Mn (elemental manganese) in Im-3m / DFT (r2SCAN) / magnetic moment 1.2 μ_B/atom
Mn5S8 in C2/m / DFT (LDA) / magnetic moment 0.1 μ_B/atom
CeLaCo2Si2 in P4mm / DFT (r2SCAN) / magnetic moment 0.3 μ_B/atom
RuCo2Cu in Imm2, -4.5% uniaxial strain along [010] / DFT-PBE / magnetic moment 0.7 μ_B/atom
GdCo2Ge2 in I4/mmm / DFT-PBE / magnetic moment 1.4 μ_B/atom
MnSbS3 in C2/m / rev-vdW-DF2 / magnetic moment 0.0 μ_B/atom
Fe (elemental iron) in Fm-3m / DFT-PBEsol (remark: doubtful) / magnetic moment 0.4 μ_B/atom; vs experimental value: Fe (α, bcc): saturation moment per atom 2.2 μB (low temperature)
Sr2TiRuO6 in P4/mbm / DFT-PBEsol / magnetic moment 0.0 μ_B/atom
KLaRu2Se6 in P4/mmm / DFT-PBEsol (remark: doubtful) / magnetic moment 0.2 μ_B/atom
Cs4Rb2Cr2O7 in P21/c / DFT (r2SCAN) / magnetic moment 0.0 μ_B/atom
γ-nickel, (111) in-plane biaxial strain of -1.5%, no out-of-plane cell relaxation / DFT-PBE / magnetic moment 0.6 μ_B/atom; vs experimental value: unstrained Ni (Fm-3m): saturation moment per atom 0.605 μB (absolute saturation)
VPtTe4 in P2/m, at 6 gigapascals / SCAN / magnetic moment 0.3 μ_B/atom